Computed values

formula & system & theory & remark & result \\
\hline
interstitial hydrogen in amorphous indium gallium oxide (In:Ga = 1:1) & N = 180 atoms, sample 3 & DD-PBE0 & a learned potential made the glass; the activation energy is too high, to judge by measurements & long-range migration barrier from the lowest-energy site, charge state +1 1.52 eV \\
amorphous InGaZnO4 & Ga atom (bonded to 4 O; 3.59 Å from the defect) at interstitial H (charge +1; as a hydroxyl; nearest metals Zn at 2.4 Å, Zn at 2.5 Å, Zn at 2.5 Å, In at 2.7 Å and Ga at 2.9 Å) & HSE06 on r2SCAN geometries & such values missed their lab check; a learned potential made the glass; the sign means little, as η is near 1 & ⁷¹Ga C_Q -17.6 MHz \\
reconstructed fluorinated wurtzite ZnO(10-10) surface bearing F, after adsorption of 6.0 HF molecules per nm² & removal of one surface atom as H2O(g), 1.34 nm² surface cell & r2SCAN+rVV10 & not checked against measurements; a rebuilt layer, which a real surface needn't reach; an upper bound & E_removal (easiest site found, any ligands from the surface) 2.34 eV \\
bare monoclinic HfO2(-111) & ordered monolayer of the phosphonic acid C2H7O3P (R-PO(OH)2 → RPO3H* + H*, R = ethyl, H* on a surface anion) & BEEF-vdW on rev-vdW-DF2 geometries & this kind of calculation missed its lab check; at one density or more, a proton has passed between the heads, so the equation gives their average form; at one density or more, protons moved, so the layer isn't quite the equation's product & preferred areal density based on per-molecule energy (2.29 versus 4.58) 2.29 molecules/nm² \\
amorphous In-Ga-Zn oxide (In:Ga:Zn = 1:1:2) & O atom (bonded to 2 In, 1 Ga and 1 Zn; 3.39 Å from the defect) at an O vacancy holding one H (charge +1; as H on metal; the missing O was bonded to 2 In and 2 Zn; nearest metals Zn at 1.9 Å, In at 2.1 Å, In at 2.5 Å, Zn at 3.0 Å and Ga at 3.4 Å) & r²SCAN & such values missed their lab check; a learned potential made the glass; the sign means little, as η is near 1 & NQCC C_Q for ¹⁷O -2.02 MHz; electric-field-gradient (EFG) asymmetry η 0.93 \\
tetragonal BaTiO3 & substitutional yttrium impurity at the titanium site (Y_Ti), growth conditions chosen to minimise the dopant's formation energy, chemical potentials of -8.18 eV (Y) and -8.88 eV (Ti) referenced to the elements & r2SCAN with HSE06 band edges + a polaron self-interaction correction & the perfect host is probably unstable at 0 K; not checked against measurements & E_f(q = 0, EF = E_VBM) 1.55 eV \\
amorphous SiO2 surface at a coverage of 4.1 OH per nm² & surface Si atom (bonded to 3 O, and to C of the adsorbate; 1.2 Å below the adsorbate-free surface's top heavy atom) beside reacted C2H4 (inserted into a surface Si-O bond), areal coverage of 0.69 per square nanometer & r2SCAN ΔSCF on r2SCAN+rVV10 geometries & its lab check passed, but had no case like this; one small patch, and a learned potential made the glass; the surface is metastable, as it has a lower form; other products may be lower & Si 2p3/2 binding energy (referenced to the vacuum level of the adsorbate-free surface, calibrated to one measured line) 108.32 eV; Si 2p3/2 relative binding energy (substrate line set to zero) -0.54 eV; initial-state contribution to the Si 2p3/2 core-level shift relative to the substrate peak -0.56 eV; final-state contribution to the Si 2p3/2 core-level shift relative to the substrate peak 0.02 eV \\
β-Ga2O3 & nitrogen interstitial defect (N_i), in the lowest-energy configuration along its migration path & HSE & a rival form or path lies close; not checked against measurements & P_min (q = +3, EF at VBM), lowest principal value of the elastic dipole tensor Pij (P > 0 for expansion) 6.7 eV; middle eigenvalue of the elastic dipole tensor, charge state +3, EF at the valence band maximum (positive for lattice expansion) 11.4 eV; largest eigenvalue of the defect force-dipole tensor at charge +3, with the Fermi level at the valence band edge (positive when the defect expands the lattice) 22.9 eV \\
H3PO4-facilitated water attack on cluster-modeled SiO2 (Si(OH)3-OSi(OH)F2) with Si-O bond rupture in an aqueous medium & extra explicit waters: 3, etchant: 1 M, mechanism: associative & PBE0-D3(BJ)/SMD//B3LYP-D4 & this method missed its lab check; in ωB97M-V/SMD it lies below a neighboring minimum, so is no barrier from that side & Gibbs free energy of the first transition state (Si-O bond formation) relative to the separated reactants at 25 °C 38.1 kJ/mol; G(TS2) − G(separated reactants) for H transfer at 25 °C 59.1 kJ/mol; Gibbs energy ΔG at 25 °C of transition state 3 (silicon–oxygen bond cleavage accompanied by hydrogen transfer) referenced to infinitely separated reactants 59.4 kJ/mol \\
reaction H2SO4 + Si(OH)3(N(SiH3)2) → Si(OH)3(OS(O)2(OH)) + SiH3(NHSiH3) in aqueous solution & in pure water, 1 M undissociated molecules, continuum solvation only & r2SCAN-D4/SMD//B3LYP-D4 & checked against only a few measurements & Gibbs free energy of reaction at 25 °C -28.0 kJ/mol \\
isolated neutral Kr–Os atom pair & lowest-energy state found, with respect to the isolated atoms & scalar-relativistic ωB97M-V & not checked against measurements & interaction energy ΔE_int at 0.35 Å 9311.2 eV; interaction energy ΔE_int at 0.4 Å 6394.8 eV; interaction energy ΔE_int at 0.45 Å 4512.2 eV; interaction energy ΔE_int at 0.5 Å 3215.4 eV; interaction energy ΔE_int at 0.6 Å 1687.8 eV; interaction energy ΔE_int at 0.7 Å 958.3 eV \\
CH3C(CH3)NCCH3(ads) → CH3C(CH2)NCCH3(ads) + H(ads) on Al-terminated θ-phase CuAl2(001) & - & rev-vdW-DF2 & this method missed its lab check & ETS − EIS, with the adsorbed reactant as initial state 1.02 eV \\
baddeleyite (ZrO2) & ruthenium interstitial defect (Ru_i), using elemental reference phases for the atomic chemical potentials & r2SCAN with HSE06 band edges & a lower state may be missing; not checked against measurements & formation energy with the Fermi level at midgap 3.52 eV; preferred defect charge q with the electron chemical potential at mid-gap 2 e \\
clean NiSi(010) (Pnma setting, b the shortest axis) & C atom (bonded to 2 H, C and Al; one of 2 alike) of intact adsorbed AlEt3, areal coverage of 0.89 per square nanometer & PBEsol ΔSCF on r2SCAN+rVV10 geometries & not checked against measurements; the thin slab distorts; the surface is metastable, as it has a lower form; at best metastable, as a reacted form is lower & core-level C 1s binding-energy shift (relative to C bonded to 2 H, C and Al in gaseous AlEt3, after adding the adsorbate-free surface's work function) -1.56 eV \\
isolated neutral Ag–Tl atom pair & lowest state found, head-on (180° c.m. scattering), c.m. energies & scalar-relativistic Hartree-Fock & not checked against measurements & internuclear separation at closest approach for E = 300 eV 1.019 Å; internuclear separation at closest approach for E = 1000 eV 0.761 Å; internuclear separation at closest approach for E = 3000 eV 0.559 Å \\
the reaction cyclo[CCHCHCHCH]* → CHCHCHCHC* on Ru(0001) & - & harmonic transition-state theory on RPBE//rev-vdW-DF2 & - & log10 of the forward rate constant in s⁻¹ at 200 °C 6.7; log10 of the forward rate constant in s⁻¹ at 300 °C 7.8; log10 of the forward rate constant in s⁻¹ at 400 °C 8.5; log10(k_−1/s⁻¹), reverse step, T = 300 °C 0.6 \\